Computed values

| compound | symmetry | system | theory | result |
|---|---|---|---|---|
| CdHg₃Te₄ | I4̄2m, No. 121 | applied [001]–[110] shear of +6.75% | optPBE-vdW | energy relative to the unstrained cell 8.703 meV/atom; shear stress 1.114 GPa |
| Sc6Zn2CO | Fm-3m | - | r2SCAN meta-GGA | highest zone-centre vibration of the computed cell 566.2 cm⁻¹ |
| Mg3Au2Ag3 | P-62m | - | DFT (PBEsol) | density of states within about 0.2 eV of the Fermi level 0.293 states/eV per atom; shear modulus (Hill average) 32.62 GPa; Young's modulus (Hill average) 86.79 GPa; elastic constant C11 143.9 GPa; elastic constant C12 74.01 GPa; elastic constant C13 67.33 GPa |
| Pt4GaAl3 | P4/mmm | - | DFT (PBEsol) | density of states within about 0.2 eV of the Fermi level 0.346 states/eV per atom |